Computed values

| Formula | Symmetry | Functional | Formation energy per atom [eV per atom] |
|---|---|---|---|
| HoLuF6 | Fm-3m | r2SCAN0 | -4.5 |
| K2CuNpO6 | I4/m | r2SCAN+U | -2.1 |